Calculated properties

formula	symmetry	case	theory	remark	result
orthorhombic HfSi₂	No. 70	-	PBEsol	-	shear modulus μ 107 GPa; E-modulus 258 GPa
tetragonal Au₄W₂Ta₃Mg₃	No. 123	pair: Ta W	PET-MAD, in a cluster expansion on structures that the potential relaxed and DFT didn't	-	order–disorder Tc (MLIP cluster expansion) 2020 K; proportion of antisites at 1000 K predicted by a cluster expansion of machine learning interatomic potential energies 7.9 %; E_ord (MLIP-CE) 60 meV per atom
orthorhombic ScGe₂ (041)	No. 63	-	r2SCAN	-	E_vac − EF 4.5 eV
tetragonal In₃AgSb₂Te₂	No. 115	-	HSEsol, of the electrons alone, at long wavelengths	-	optical birefringence 0.064; n 3.371
cubic Bi₃PbAgTe₃	No. 221	-	r2SCAN+rVV10	-	heat of formation 0.0 eV/atom
cubic Pd₇PmH₂	No. 225	-	r2SCAN	-	crystal density 10.94 g/cc; energy relative to the most stable decomposition products 0 meV per atom; DOS at the Fermi level 0.26 per eV per atom
orthorhombic Cs₄SeCl₂	No. 65	-	r2SCAN	-	V/N 52 Å³ per atom
orthorhombic NbPTe (011)	No. 71	-	r2SCAN+rVV10	-	E_surf 0.5 J/m2
monoclinic Ga₅ZnP₆	No. 8	-	PBEsol	-	shear modulus μ 39 GPa; E-modulus 100 GPa
Sc3Hf2Pt2Au3Sn5	Imm2	-	HSE06	-	computed lowest direct bandgap 0.70 eV; crystal density 10.44 g/cc; energy relative to the most stable decomposition products 28 meV per atom
orthorhombic Hf₂MgN₃	No. 62	-	r2SCAN	-	crystal density 10.46 g/cc; energy relative to the most stable decomposition products 5 meV per atom; atomization energy per atom 6.57 eV/atom; DOS at the Fermi level 0.15 per eV per atom
rhombohedral ZrCaO₃ (0001)	No. 148	-	r2SCAN	-	E_surf 1.0 J/m2
tetragonal IrTa₉Sb₂	No. 115	-	r2SCAN+rVV10	-	V/N 18 Å³ per atom
rhombohedral TiBe₂Mg₂N₄	No. 166	-	HSE06	-	HSE06 Raman efficiency of the most intense line above 50 cm⁻¹ 512.2 10⁻⁹ per cm and steradian; total Raman scattering efficiency above 50 cm⁻¹ (HSE06, LO modes excluded) 1633.9 10⁻⁹ per cm and steradian; HSE06 area fraction of the strongest peak in the Raman spectrum 31 %; frequency of the highest optical mode at Γ calculated with the HSE06 hybrid functional, neglecting LO–TO splitting 921 cm-1
orthorhombic MnMg₃O₄	No. 65	-	r2SCAN+U	-	bulk modulus 165 GPa
orthorhombic LiSbO₂	No. 60	-	r2SCAN+rVV10	-	computed band-gap energy 3.4 eV
tetragonal PtNiCo₂ (112)	No. 131	-	r2SCAN	-	E_vac − EF 5.0 eV
BaAg8	Cmmm	-	r2SCAN	-	highest Γ-point phonon frequency without LO–TO splitting 162 cm-1; frequency of the lowest-lying optical mode 34 cm-1; Ba vibrational wavenumber (in phase with its own images) 59 cm-1
orthorhombic GeOS (013)	No. 24	-	r2SCAN	perhaps lowered by a distortion	E_surf 0.8 J/m2
rhombohedral Sn₁₉Zn₄Sr₃Ba	No. 160	-	r2SCAN	-	net magnetic moment μ 0.0 Bohr magnetons per atom
cubic Sn₁₃Ga₁₀Sr₄ (321)	No. 217	-	r2SCAN	-	E_surf 0.6 J/m2
monoclinic SrLa₄Pb₂GeBi (021)	No. 12	-	r2SCAN	-	E_surf 0.9 J/m2
orthorhombic Ti₂HfN₃	No. 71	-	r2SCAN	-	crystal density 8.51 g/cc; energy relative to the most stable decomposition products 32 meV per atom; atomization energy per atom 6.92 eV/atom; DOS at the Fermi level 0.40 per eV per atom
orthorhombic BiMgNa (011)	No. 61	-	r2SCAN	-	E_surf 0.5 J/m2